First-principles data

Compound, Space group, System, Method, Result
In3GaP4, Pm-3m, -, optB88-vdW, enthalpy of formation 0.01 eV atom⁻¹
MgMnSi, "P4/nmm, no. 129", "(1 0 0) surface plane, film thickness 7.6 Å", PBEsol+DMFT, largest local d moment surviving at long times in the paramagnet 2.852 μB; maximum short-time (τ = 0) d-shell moment 3.133 μB
PtCuZn3, "C2/c, no. 15", "(0 0 1) surface plane, film thickness 8.7 Å", HSE06, calculated band gap 0.00 eV
monoclinic AlNbO4, "C2/m, no. 12", "(1 1 0) surface plane, film thickness 10.7 Å", HSE06, electron affinity 3.09 eV